Calculated properties

At the r2SCAN+SOC level, Ga1 Mo1 Ti2 (space group #123) shows a V/N of 15.7 Å3/atom.